{"compound": "TlY4S3 (thallium yttrium sulfide)", "space_group": "No. 194", "system": "(20-23) surface plane", "method": "r2SCAN", "surface energy σ [J/m²]": 0.96}
{"compound": "Mg2Pt4Si3 (magnesium platinum silicide)", "space_group": "No. 64", "system": "(041) surface plane", "method": "r2SCAN", "surface energy σ [J/m²]": 1.17}
{"compound": "chalcopyrite magnesium germanium arsenide", "system": "(102) surface plane", "method": "r²SCAN+rVV10", "surface energy σ [J/m²]": 0.80}
{"compound": "Sb2(SO3)2(SO4)", "space_group": "C2/c", "system": "(40-1) surface", "method": "r2SCAN", "surface energy σ [J/m²]": 0.20}
{"compound": "MnOs3 intermetallic", "space_group": "No. 194", "system": "(10-10) surface plane", "method": "r2SCAN", "surface energy σ [J/m²]": 2.87}
{"compound": "Ca3PCl3", "space_group": "No. 221", "system": "(110) surface plane", "method": "r²SCAN+rVV10", "surface energy σ [J/m²]": 0.71}
{"compound": "Zr3Mn2Ga6", "space_group": "Pmmn", "system": "(010) surface", "method": "r2SCAN", "surface energy σ [J/m²]": 1.60}
{"compound": "Gd2Ni8P (gadolinium nickel phosphide)", "space_group": "No. 38", "system": "(010) surface plane", "method": "r2SCAN", "surface energy σ [J/m²]": 1.75}
{"compound": "CaPtGe (calcium platinum germanide)", "space_group": "No. 198", "system": "(100) surface plane", "method": "r2SCAN", "surface energy σ [J/m²]": 1.00}
{"compound": "CaNi2GeAs", "space_group": "I4mm", "system": "(103) surface, no spin", "method": "r2SCAN", "surface energy σ [J/m²]": 0.89}
{"compound": "Mg3Al2Se6 (magnesium aluminum selenide)", "space_group": "No. 146", "system": "(11-23) surface plane", "method": "r2SCAN", "surface energy σ [J/m²]": 0.47}
{"compound": "BaLu2Te4 (barium lutetium telluride)", "space_group": "No. 62", "system": "(100) surface plane", "method": "r2SCAN", "surface energy σ [J/m²]": 0.44}
{"compound": "δ-niobium dihydride", "system": "(111) surface plane", "method": "r2SCAN", "surface energy σ [J/m²]": 1.19}
{"compound": "Ag2HgSiTe3Se", "space_group": "No. 8", "system": "(001) surface plane", "method": "r²SCAN+rVV10", "remark": "may be polar", "surface energy σ [J/m²]": 0.62}
{"compound": "double perovskite calcium orthotellurate", "system": "(11-1) surface plane", "method": "r²SCAN+rVV10", "surface energy σ [J/m²]": 1.51}
{"compound": "double perovskite Ca2ScSbO6", "system": "(11-3) surface plane", "method": "r2SCAN", "surface energy σ [J/m²]": 1.49}
{"compound": "Hf4TcZn3", "space_group": "P4/mmm", "system": "(001) surface", "method": "r2SCAN", "surface energy σ [J/m²]": 1.74}
{"compound": "K2CaBr4 (potassium calcium bromide)", "space_group": "No. 55", "system": "(011) surface plane", "method": "r2SCAN", "surface energy σ [J/m²]": 0.25}
{"compound": "CaNi4O8 (calcium nickel oxide)", "space_group": "No. 166", "system": "(0001) surface plane", "method": "r2SCAN", "surface energy σ [J/m²]": 0.91}
{"compound": "Hf6Co16Si7", "space_group": "Fm-3m", "system": "(311) surface", "method": "r2SCAN", "surface energy σ [J/m²]": 2.75}
{"compound": "Na3AlH6", "space_group": "P21/c", "system": "(11-1) surface", "method": "r2SCAN", "surface energy σ [J/m²]": 0.43}
{"compound": "Sr3ZnTa2O9 (strontium zinc tantalate)", "space_group": "No. 164", "system": "(01-12) surface plane", "method": "r2SCAN", "surface energy σ [J/m²]": 1.11}
{"compound": "CoC5H5O4NS·3H2O", "space_group": "No. 4", "system": "(001) surface plane", "method": "r²SCAN+rVV10", "surface energy σ [J/m²]": 0.32}
{"compound": "Pt3Te2 (platinum telluride)", "space_group": "No. 155", "system": "(11-20) surface plane", "method": "r²SCAN+rVV10", "surface energy σ [J/m²]": 1.04}